Task: estimate the r2SCAN+rVV10 result for the 8-formula-unit CaTiO₃ perovskite supercell with 4 Hf substituted for Ti (single SQS, zero stress, space group P1, pseudocubic axes with a ≤ b ≤ c) (remark: this method missed its lab check; the cell is polar, so this may be a frozen ferroelectric's response).
Answer: ω_soft (E ∥ a) 156 cm^-1, soft phonon frequency for polarization along b 192 cm^-1, polar soft-mode frequency ω_SM along c 190 cm^-1, Δε_soft/ε_ion along a 0.14, soft-mode share of the b-axis lattice permittivity 0.22 and relative contribution of the soft mode to the lattice dielectric constant along c 0.09

Q: What does r2SCAN+rVV10 give for rutile TiO₂ with 3 Ti replaced by Zr in a supercell of 8 formula units (stress-free monoclinic Cm structure, one SQS configuration, indexed on the ideal rutile cell with a ≤ b) (remark: this method missed its lab check; the cell is polar, so this may be a frozen ferroelectric's response; undoped rutile TiO2 comes out much too soft)?
A: The ω_soft (E ∥ a) is 155 cm^-1, the soft phonon frequency for polarization along b is 155 cm^-1, the polar soft-mode frequency ω_SM along c is 82 cm^-1, the Δε_soft/ε_ion along a is 0.47, the soft-mode share of the b-axis lattice permittivity is 0.48 and the relative contribution of the soft mode to the lattice dielectric constant along c is 0.14.

Q: What does r2SCAN+rVV10 give for TiO₂:Ga,Li (rutile, 1 Ga_Ti + 1 Li_i in 8 f.u.) (lowest-energy configuration found, zero stress, space group P1̄, axes of the ideal rutile cell with a ≤ b) (remark: this method missed its lab check; undoped rutile TiO2 comes out much too soft)?
A: The ω_soft (E ∥ a) is 35 cm^-1, the soft phonon frequency for polarization along b is 35 cm^-1, the polar soft-mode frequency ω_SM along c is 119 cm^-1, the Δε_soft/ε_ion along a is 0.65, the soft-mode share of the b-axis lattice permittivity is 0.28 and the relative contribution of the soft mode to the lattice dielectric constant along c is 0.27.

Q: What does r2SCAN+rVV10 give for the 8-formula-unit CaTiO₃ perovskite supercell with 1 Mg substituted for Ca (stress-free, space group Pm, pseudocubic axes a ≤ b ≤ c) (remark: this method missed its lab check; the cell is polar, so this may be a frozen ferroelectric's response)?
A: The ω_soft (E ∥ a) is 97 cm^-1, the soft phonon frequency for polarization along b is 79 cm^-1, the polar soft-mode frequency ω_SM along c is 141 cm^-1, the Δε_soft/ε_ion along a is 0.24, the soft-mode share of the b-axis lattice permittivity is 0.54 and the relative contribution of the soft mode to the lattice dielectric constant along c is 0.25.

Q: What does r2SCAN+rVV10 give for perovskite SrTiO₃ with 1 substitutional Sr_Ti and 1 V_O in 8 formula units (minimum-energy configuration among those sampled, fully optimized, P1 symmetry, a ≤ b ≤ c in pseudocubic notation) (remark: this method missed its lab check; the cell is polar, so this may be a frozen ferroelectric's response; omits the quantum motion that keeps real SrTiO3 non-polar)?
A: The ω_soft (E ∥ a) is 60 cm^-1, the soft phonon frequency for polarization along b is 176 cm^-1, the polar soft-mode frequency ω_SM along c is 270 cm^-1, the Δε_soft/ε_ion along a is 0.10, the soft-mode share of the b-axis lattice permittivity is 0.09 and the relative contribution of the soft mode to the lattice dielectric constant along c is 0.13.

Q: What does DFT-LDA give for anatase TiO₂ co-doped with 1 Ca substituting for Ti and 2 interstitial H per 16 formula units (lowest in energy of the arrangements tried, cell shape and volume relaxed, space group C2, parent anatase cell axes with a ≤ b) (remark: the same calculation in r2SCAN+rVV10 missed its lab check)?
A: The ω_soft (E ∥ a) is 259 cm^-1, the soft phonon frequency for polarization along b is 259 cm^-1, the polar soft-mode frequency ω_SM along c is 321 cm^-1, the Δε_soft/ε_ion along a is 0.13, the soft-mode share of the b-axis lattice permittivity is 0.13 and the relative contribution of the soft mode to the lattice dielectric constant along c is 0.14.

Task: estimate the DFT-LDA result for TiO₂ in the rutile structure with Nd on 2 of the Ti sites and 1 O site left vacant in 8 formula units (lowest-energy configuration found, relaxed to zero stress, space group P1, parent rutile axes with a ≤ b) (remark: the same calculation in r2SCAN+rVV10 missed its lab check; the rutile cell is partly reconstructed; undoped rutile TiO2 comes out much too soft).
Answer: ω_soft (E ∥ a) 187 cm^-1, soft phonon frequency for polarization along b 249 cm^-1, polar soft-mode frequency ω_SM along c 137 cm^-1, Δε_soft/ε_ion along a 0.12, soft-mode share of the b-axis lattice permittivity 0.10 and relative contribution of the soft mode to the lattice dielectric constant along c 0.17

Task: estimate the r2SCAN+rVV10 result for perovskite SrTiO3 with 1 La for Sr and 1 Al for Ti in 4 formula units (lowest arrangement found, (001) film at -1% biaxial strain, space group P2, pseudocubic axes a ≤ b) (remark: this method missed its lab check; for one orientation of the dopants; r2SCAN+rVV10 missed a lab check of how strain shifts anatase's soft mode; omits the quantum motion that keeps real SrTiO3 non-polar).
Answer: ω_soft (E ∥ a) 98 cm^-1, soft phonon frequency for polarization along b 60 cm^-1, polar soft-mode frequency ω_SM along c 150 cm^-1, Δε_soft/ε_ion along a 0.16, soft-mode share of the b-axis lattice permittivity 0.12 and relative contribution of the soft mode to the lattice dielectric constant along c 0.28

Task: estimate the r2SCAN+rVV10 result for rock-salt MgO with 8 Ca for Mg in 16 formula units (one quasi-random cell, stress-free, space group P1, pseudocubic axes a ≤ b ≤ c) (remark: this method missed its lab check).
Answer: ω_soft (E ∥ a) 63 cm^-1, soft phonon frequency for polarization along b 105 cm^-1, polar soft-mode frequency ω_SM along c 63 cm^-1, Δε_soft/ε_ion along a 0.50, soft-mode share of the b-axis lattice permittivity 0.40 and relative contribution of the soft mode to the lattice dielectric constant along c 0.33

Task: estimate the GGA-PBEsol result for Ruddlesden-Popper Sr4Ti3O10 ((001) film clamped to the lattice of SrRuO3, space group Cmc21, the ideal Ruddlesden-Popper cell's axes a ≤ b) (remark: the same calculation in r2SCAN+rVV10 missed its lab check; functionals disagree on whether it's polar; the cell is polar, so this may be a frozen ferroelectric's response; its symmetry isn't settled; r2SCAN+rVV10 missed a lab check of how strain shifts anatase's soft mode).
Answer: ω_soft (E ∥ a) -3 cm^-1, soft phonon frequency for polarization along b -3 cm^-1, polar soft-mode frequency ω_SM along c 173 cm^-1, Δε_soft/ε_ion along a 0.96, soft-mode share of the b-axis lattice permittivity 0.96 and relative contribution of the soft mode to the lattice dielectric constant along c 0.32

Task: estimate the DFT-LDA result for (Al, F) co-doped rutile TiO₂ with 1 Al replacing Ti and 1 F replacing O in 8 formula units (film orientation: (101), in-plane lattice: clamped to IrO₂, space group: P1, configuration: lowest in energy found, axes: ideal rutile cell) (remark: the same calculation in r2SCAN+rVV10 missed its lab check; for one orientation of the dopants; r2SCAN+rVV10 missed a lab check of how strain shifts anatase's soft mode; undoped rutile TiO2 comes out much too soft).
Answer: ω_soft (E ∥ a) 65 cm^-1, soft phonon frequency for polarization along b 65 cm^-1, polar soft-mode frequency ω_SM along c 124 cm^-1, Δε_soft/ε_ion along a 0.22, soft-mode share of the b-axis lattice permittivity 0.19 and relative contribution of the soft mode to the lattice dielectric constant along c 0.58

Q: What does r2SCAN+rVV10 give for TiO₂ in the rutile structure with 2 N in place of O and 1 vacant O site for every 16 formula units (lowest-energy configuration found, relaxed to zero stress, space group Cm, parent rutile axes with a ≤ b) (remark: this method missed its lab check; the cell is polar, so this may be a frozen ferroelectric's response; undoped rutile TiO2 comes out much too soft)?
A: The ω_soft (E ∥ a) is 157 cm^-1, the soft phonon frequency for polarization along b is 157 cm^-1, the polar soft-mode frequency ω_SM along c is 51 cm^-1, the Δε_soft/ε_ion along a is 0.16, the soft-mode share of the b-axis lattice permittivity is 0.16 and the relative contribution of the soft mode to the lattice dielectric constant along c is 0.54.